Calculated properties

PET-OMAD-S (machine-learned potential) run on orthorhombic As₄Ga₂In₃P (No. 44) finished: E_f = -0.23 eV atom⁻¹
LDA run on 2H-WTe2 (P63/mmc), sheet, 4 layers (remark: doubtful) finished: directional harmonic mean hole mass ⟨1/mh*⟩⁻¹ = 0.399 m_0
PBEsol run on GaSe, neutral Se vacancy in a sheet, 36-atom cell finished: electron affinity (EA) = 4.65 eV
PBEsol run on CaMg4Y (F-43m), Mn substituting for Mg, 1 in 16 finished: energy of substitution = 1.19 eV